HSE06 hybrid DFT run on CuAgLa2Si2 (space group P-6m2) finished: near-Fermi-level density of states (DOS, window half-width ≈ 0.2 eV) = 0.188 states/eV per atom, arithmetic mean of the Voigt and Reuss shear moduli = 50.73 GPa, Young's modulus E in the Hill approximation = 126.0 GPa, elastic stiffness coefficient c11 = 166.1 GPa, elastic stiffness coefficient c12 = 52.41 GPa, elastic stiffness coefficient c13 = 48.35 GPa
HISS run on aluminum orthophosphate (AlPO4) (space group P21), under biaxial strain of +2.4% in the (001) plane, other dimensions fixed finished: calculated smallest direct gap = 8.200 eV
r2SCAN meta-GGA run on InPS3Se (space group P1) finished: longest S bond length in the first coordination shell = 2.052 Å
BEEF-vdW run on MoNb7Ta4 (space group I4/mmm) finished: near-Fermi-level density of states (DOS, window half-width ≈ 0.4 eV) = 1.321 states/eV per atom